Computed values

compound  symmetry  case  experiment  method  remark  result
Cd5HgS4Te2  P1  -  -  WC  doubtful: it includes the strain energy of another functional's geometry  formation energy -0.4 eV per atom
In4P3Sb  R3m  -  -  PET-MAD-S 1.6 (machine-learned potential)  without LO-TO splitting  ω$_{max}$(Γ) 328 cm-1
MoSi2-type Au$_2$Al  -  -  -  LDA  -  volume 16 Å³ per atom
vacancy-ordered double perovskite cesium hexabromostannate  -  -  -  HSE06  -  computed direct band gap 2.515 eV
Al$_2$PSb  P$\bar{4}$m2  -1% biaxial strain in the (110) plane  -  r2SCAN  -  ε$_{zz}$ (z normal to the (110) plane) 0.940 %
AgIrTi$_2$  P4/mmm  -  -  rMS-RPBEl  -  formation energy -0.4 eV per atom
Al$_3$InP$_3$As  Amm2  at 1 GPa  -  DD-RSH-CAM  -  computed E$_{gap}$ 1.6 eV
RbHSe  P-1  -  -  HSE06  -  computed E$_{gap}$ 3.6 eV
LaCsSTe  R3m  -  -  PBEsol  -  lowest Γ-point phonon frequency excluding acoustic modes (imaginary reported as negative) 52.02 cm-1; orientationally averaged electronic relative permittivity ε$_r$,∞ 5.876; static refractive index n(0) averaged over directions 2.424; n$_e$ − n$_o$ -0.307
PbIn$_2$BaCl$_6$  R3  -  -  PBEsol  -  static dielectric constant 15
Zn$_6$TiMg$_2$  P6/mmm  -  -  HISS  -  volume 16 Å³ per atom
Pb2Zn2SeSTe2  Pm  -  -  r2SCAN  -  computed E$_{gap}$ 1.3 eV
MgPb2Ge2S5  R3m  -  -  optB86b-vdW  doubtful: the gap is so narrow that the bands may be inverted  harmonic mean of the directional hole effective masses 0.181 m₀
RuPdGe  P6$_3$/mmc  -  -  HISS  -  computed E$_{gap}$ 0.0 eV
TlYSSe  P$\bar{6}$m2  -  -  r²SCAN+rVV10  -  computed E$_{gap}$ 1.5 eV
PtRu$_7$  Fmm2  -  -  r2SCAN  -  volume 14 Å³ per atom
AcRbTe$_2$  P6$_3$/mmc  on the lattice of CsAcTe2  -  HSE06  -  computed E$_{gap}$ 2.7 eV
MgTaCu2  Pmmm  -  -  PBEsol  -  polycrystalline Poisson's ratio ν (Hill average) 0.316; polycrystalline P-wave velocity 4.454 km/s; polycrystalline transverse sound velocity 2.308 km/s; Debye characteristic temperature from elastic data 314.2 K
Si$_6$C$_3$Sn$_2$Ge  Fmm2  -  -  r2SCAN  -  volume 18 Å³ per atom
Zn$_2$SeTe  I$\bar{4}$2d  -  -  PBEsol+D3  -  formation energy -0.5 eV per atom
NaKS  Pnma  -  -  HSE06  -  formation energy -0.9 eV per atom
CuIrBa$_2$  R3m  at 2 GPa  -  HSE03+SOC  doubtful  Fermi velocity averaged over the Fermi surface 2.641 10⁵ m/s
Al$_2$Sr$_2$O$_5$  C2/m  -  -  PBEsol  -  static dielectric constant 13
ZrHf$_2$S$_2$TeSe$_3$  Cm  -  -  r²SCAN+D3(BJ)  -  avg. distance from Se to its 3 NNs 2.682 angstrom; avg. distance from Te to its 3 NNs 2.884 angstrom
SnCuNi$_2$  I4/mmm  -  -  r2SCAN  -  theoretical density 9.620 g/cc; nearest-neighbor distance averaged over all atoms 2.595 angstrom; cell length a 3.862 angstrom; lattice constant c 6.935 angstrom; Sn-site bond length averaged over the 12 nearest neighbours 2.640 angstrom
ZnScMg$_2$  F$\bar{4}$3m  -  -  PBEsol  -  volume 19 Å³ per atom
ZnTiO3  Pnma  -  ZnTiO3 (R-3): band gap 3.06 eV  M11  -  computed direct band gap 9.520 eV
Tl$_3$InP$_2$Bi$_2$  C2  -  -  r²SCAN-L  -  mean density of states in a window of roughly ±0.2 eV centred on E$_F$ 0.076 states/eV per atom
Pd$_2$Nb  Immm  -1% biaxial strain in the (100) plane  -  HSE06  -  lowest Γ-point phonon frequency excluding acoustic modes (imaginary reported as negative) 140.8 cm-1
NbTiHf$_2$N  P4/mmm  -  -  HSE06  -  lowest Γ-point phonon frequency excluding acoustic modes (imaginary reported as negative) 129.3 cm-1
AlIn$_3$Sb$_2$As$_2$  C2  at 2 GPa  -  HSE06  -  volume 29 Å³ per atom
Ca$_2$RbCl$_5$  Immm  at 3 GPa  -  r²SCAN+D3(BJ)  -  static dielectric constant 6